Calculated properties

Compound & System & Theory & Remark & Shortest bond length O-Hf [Å] & Longest bond length O-Hf [Å] & Bond length O-Ru (to the adsorbate) [Å] \\
\hline
hydroxylated monoclinic HfO2(-111), with 2.3 terminal OH, 2.3 bridging OH and 2.3 H2O per nm² & surface O atom (bonded to 3 Hf, and to Ru of the adsorbate; 1.4 Å below the adsorbate-free surface's top heavy atom) beside intact adsorbed RuO4, coverage 0.76 per nm² & r2SCAN+rVV10 & a bond of the surface opens & 2.10 & 2.29 & 2.19 \\